| Compound | System | Functional | Remark | Largest atomic shift in the 2D host lattice [Å] | Total spin magnetic moment [μB] |
|---|---|---|---|---|---|
| one H2O molecule on free-standing graphene with a divacancy whose 4 rim atoms are replaced by N | in its physisorption well | r2SCAN+rVV10 | the molecule can also react with the sheet | 0.34 | 0.00 |